Formula & Space group & Method & Real part of the dielectric constant at a wavelength of 633 nm & Imaginary permittivity ε″ at 633 nm \\
\hline
Y3RhIr2ZnIn2 & Amm2 & r²SCAN & -1.8 & 16 \\
Pd6Au5In & Cmmm & r²SCAN & -7.8 & 18 \\
Sc6MnSn2 & P-62m & r²SCAN & 3.3 & 13 \\
BaIn6Sn & P4/mmm & r²SCAN & -4.0 & 28 \\
MgAuZnGa & R3m & r²SCAN & -10 & 16 \\
Sr2Pd4AgGa3 & P-4m2 & r²SCAN & -10 & 10 \\
La2Pt & Pnma & r²SCAN & -7.7 & 19 \\
Sc2Ir2Ga3Ge & Cm & r²SCAN & -2.8 & 19 \\
antifluorite Be2B & - & r²SCAN & -21 & 2.1 \\
Mo3NiPtN & P213 & r²SCAN & 2.5 & 41 \\
AgTa2O6 & P4/mmm & r²SCAN & 3.6 & 1.5 \\
In6SnBi & P4/mmm & r²SCAN & -37 & 25 \\
LaYTe6 & Amm2 & r²SCAN+rVV10 & -2.6 & 2.9 \\
ScNb2Ru5B2 & Cmmm & r²SCAN & 21 & 31 \\
ScCu2Zn10 & Fmmm & r²SCAN & -4.7 & 18 \\
V5CrFe2 & I4/mmm & r²SCAN & 7.8 & 28 \\
YNi2Cu10 & Fmmm & r²SCAN & -7.8 & 17 \\
Tl3(SeH)4 & P-1 & r²SCAN+rVV10 & 3.6 & 2.3 \\
BaMg2Rh & Cmcm & r²SCAN & -6.3 & 15 \\
Ba2Ga3Sn & Fmmm & r²SCAN & 0.20 & 17 \\
Sc3Ru2PdIn3 & P-62m & r²SCAN & 1.7 & 17 \\
CaLa2Pd9 & P4/mmm & r²SCAN & 14 & 19 \\
HfZr2TaN & P4/mmm & r²SCAN & -0.66 & 22 \\
Ca2Au17 & R-3m & r²SCAN & -12 & 8.4 \\
Y3Te2Se2 & C2/m & r²SCAN+rVV10 & 5.9 & 0.94 \\
Ti2TaPd & P4/mmm & r²SCAN & -7.9 & 21 \\
TmNi2Si2 & I4/mmm & r²SCAN & -2.2 & 9.8 \\
La2Rh4InGa3 & P-4m2 & r²SCAN & -0.81 & 19 \\
LaPtZn2Ge & Imm2 & r²SCAN & -2.3 & 14 \\
LaMgRh2Ga2 & P-3m1 & r²SCAN & -5.6 & 16 \\
Y3Si4 & Cmcm & r²SCAN & 0.32 & 22 \\
Sr2Ir2Ge2B & C2/m & r²SCAN & 4.0 & 10 \\